{"compound": "half-Heusler ScNiBi", "space_group": "F-43m", "method": "r2SCAN", "incompressibility [GPa]": 99}
{"compound": "tetragonal InGaTe5", "space_group": "I-4, no. 82", "method": "HSE06", "computed minimum direct band gap [eV]": 1.72}
{"compound": "monoclinic As2S3", "space_group": "P21/c, no. 14", "method": "HSE06+D3", "net magnetization [μ_B/atom]": 0.00}
{"compound": "BaEuF4", "space_group": "I41/amd", "method": "r2SCAN", "mean atomic volume [A^3/atom]": 18.0}